Formula & Symmetry & Case & Method & Remark & Surface formation energy [J/m²] \\
\hline
Y$_{2}$PdGa(1 1 0) surface & #123 & film 4.9 angstroms in thickness & hybrid DFT (HSE06) & doubtful: it includes the strain energy of another functional's geometry & 1.1 \\
Hf$_{4}$SbAs$_{2}$P(11$\bar{2}$0) surface & #187 & film 7.5 angstroms in thickness & hybrid DFT (HSE06) & doubtful: it includes the strain energy of another functional's geometry & 1.5 \\
ZnAl(1 1 0) surface & #123 & film 11.9 angstroms in thickness & DFT (LDA) & doubtful: it includes the strain energy of another functional's geometry & 1.1 \\
Cd$_{2}$ZnSeTe$_{2}$(1 0 0) surface & #119 & film 4.4 angstroms in thickness & rVV10 & doubtful: it includes the strain energy of another functional's geometry & 0.3 \\
trinickel aluminide(0 0 1) surface & #59 & film 8.6 angstroms in thickness & DFT (LDA) & doubtful: it includes the strain energy of another functional's geometry & 2.4 \\
IrPdCuGa & F-43m & (110) surface, 6.3 Å film & optB88-vdW & doubtful: it includes the strain energy of another functional's geometry & 1.7 \\
PuCoC$_{2}$(0 1 0) surface & #38 & film 11.2 angstroms in thickness & DFT (PBEsol) & doubtful & 2.6 \\
Pd$_{2}$PtGe$_{2}$(1 0 0) surface & #36 & film 5.7 angstroms in thickness & PET-MAD-S 1.6 (machine-learned potential) & - & 1.3 \\
Y$_{2}$ScAlO$_{6}$(11$\bar{2}$0) surface & #148 & film 8.2 angstroms in thickness & DFT (PBEsol) & - & 1.2 \\
Ba$_{2}$HgSbBi(1 0 0) surface & #36 & film 7.4 angstroms in thickness & DFT (PBEsol) & - & 0.6 \\
cotunnite-type manganese(II) fluoride(0 0 1) surface & #62 & film 6.9 angstroms in thickness & MACE-MPA-0 (machine-learned potential) & not the ground state; doubtful: the cells may differ in a second way, such as a distortion that only some of them made, so their differences needn't come from the stated change & -0.1 \\
HfMoN2 & Pnma & (100) surface, 5.4 Å film & DFT (r2SCAN) & - & 2.9 \\
AuBiAs & P213 & (001) surface, 6.6 Å film & DFT (r2SCAN) & - & 0.4 \\
celestine (strontium sulfate) & - & (0 0 1) surface, film 3.4 angstroms in thickness & DFT (PBEsol) & - & 0.4 \\
Rh$_{8}$In(1 1 0) surface & #139 & film 11.5 angstroms in thickness & WC & doubtful: it includes the strain energy of another functional's geometry & 2.7 \\
GdCuIn(10$\bar{1}$0) surface & #189 & film 6.4 angstroms in thickness & DFT (PBEsol) & - & 1.4 \\
La3Pd3Ge & Imm2 & (010) surface, 6.5 Å film & hybrid DFT (HSE06) & doubtful: it includes the strain energy of another functional's geometry & 1.0 \\
HfTiTaPd(1 1 0) surface & #99 & film 6.8 angstroms in thickness & DFT (r2SCAN) & - & 2.2 \\
PtNi$_{5}$Al$_{6}$(0 1 0) surface & #65 & film 18.5 angstroms in thickness & DFT (PBEsol) & - & 1.8 \\
Ta$_{3}$Al$_{2}$(1 0 0) surface & #127 & film 17.3 angstroms in thickness & WC & doubtful: it includes the strain energy of another functional's geometry & 2.8 \\
ErH3O3 & P63/m & (0001) surface, 7.0 Å film & optPBE-vdW & not the ground state; doubtful: it includes the strain energy of another functional's geometry & 0.5 \\
Fe$_{3}$Co$_{2}$Ni$_{7}$(0 0 1) surface & #5 & film 18.1 angstroms in thickness & BEEF-vdW & doubtful: it includes the strain energy of another functional's geometry & 2.2 \\
TaPd$_{6}$Cu$_{5}$(0 1 0) surface & #65 & film 11.8 angstroms in thickness & DFT (r2SCAN) & - & 1.6 \\
(101)-oriented YMn2Ga4 surface & I4/mmm, No. 139 & 4.0 Å thick film & DFT (PBEsol) & - & 1.5 \\